Computed values

formula; system; functional; ¹⁷O hyperfine coupling (Axx + Ayy + Azz)/3 [MHz]; electron–nuclear dipolar coupling constant T for ¹⁷O (A∥ = A_iso + 2T) [MHz]; electric quadrupole interaction constant eQV_zz/h of O-17 [MHz]; N↑ − N↓ in the atom's Voronoi cell [electrons]
monoclinic HfO2; hafnium-site lutetium neighboring the oxygen vacancy, charge 0, spin 1/2, on the O site with 3 Hf at a mean 2.08 Å, about C1 symmetry, nucleus: O with 3 Hf at 2.10 to 2.26 Å and 1 Lu at 2.27 Å, 4.48 Å from the atom with the most spin; PBEsol on HSE06 geometries; -9.29; -3.53; 1.36; 0.050